According to CHGNet 0.3.0+D3(BJ) (machine-learned potential), GeSiN2O (Cm) has a cell volume per atom of 12.6 Å³ per atom.
According to DFT-r2SCAN, BeSiN$_2$ (P-6m2) has a mean density of states in a window of roughly ±0.2 eV centred on E$_F$ of 0.074 states/eV per atom.